{"compound": "ordered Si1.5Ge1.5N4", "space_group": "#166", "method": "DFT (r2SCAN)", "E_form [eV per atom]": -0.64}
{"compound": "MoPI", "space_group": "P63mc", "system": "sheet, 1 layer", "method": "DFT-LDA", "remark": "doubtful: it includes the strain energy of another functional's geometry", "E_form [eV per atom]": -0.05}
{"compound": "Ta2AsP", "space_group": "Pc", "method": "r²SCAN+D3(BJ)", "E_form [eV per atom]": -0.85}
{"compound": "SnZrGe2O8", "space_group": "#2", "method": "vdW-DF-cx", "E_form [eV per atom]": -2.19}
{"compound": "CdI2-type magnesium diiodide", "space_group": "#164", "system": "isolated sheet, layer number N = 1", "method": "rev-vdW-DF2", "remark": "doubtful: it includes the strain energy of another functional's geometry", "E_form [eV per atom]": -1.32}
{"compound": "wurtzite gallium mononitride", "space_group": "#186", "method": "PBEsol+D3(BJ)", "remark": "doubtful: it includes the strain energy of another functional's geometry", "E_form [eV per atom]": -0.59, "measured": "formation enthalpy -37.7 kcal/mol, or -0.817 eV/atom (standard heat of formation extracted from N2 equilibrium pressure curve, equilibrium N2 pressure)"}
{"compound": "In2AlSe2S", "system": "isolated sheet", "method": "DFT (PBE)", "E_form [eV per atom]": -0.60}
{"compound": "NbTa3Li2Na2O12", "space_group": "#146", "method": "DFT (PBE)", "remark": "doubtful: it includes the strain energy of another functional's geometry", "E_form [eV per atom]": -2.63}
{"compound": "V3Nb2TaN6", "space_group": "#174", "method": "DFT (PBEsol)", "E_form [eV per atom]": -1.28}
{"compound": "ordered SnS1.5Se0.5", "space_group": "#11", "method": "DFT-LDA", "remark": "doubtful: it includes the strain energy of another functional's geometry", "E_form [eV per atom]": -0.47}
{"compound": "Ga4Ag4S6TeSe", "space_group": "#1", "method": "DFT-LDA", "remark": "doubtful: it includes the strain energy of another functional's geometry", "E_form [eV per atom]": -0.46}
{"compound": "khatyrkite (CuAl2)", "method": "DFT (r2SCAN)", "E_form [eV per atom]": -0.16, "measured": "formation enthalpy -9.75 kcal/mol (298 K)"}
{"compound": "ZnMg3Hg2Cd2Se8", "space_group": "#8", "method": "DFT-LDA", "remark": "doubtful: it includes the strain energy of another functional's geometry", "E_form [eV per atom]": -0.71}
{"compound": "WNbS4", "space_group": "#8", "system": "isolated sheet, layer number N = 1", "method": "DFT-LDA", "remark": "doubtful: it includes the strain energy of another functional's geometry", "E_form [eV per atom]": -1.04}
{"compound": "SnMg3Se4", "space_group": "#221", "method": "DFT (PBE)", "E_form [eV per atom]": -0.96}
{"compound": "AlGa2PAs2", "space_group": "#8", "method": "PBEsol+D3(BJ)", "remark": "doubtful: it includes the strain energy of another functional's geometry", "E_form [eV per atom]": -0.32}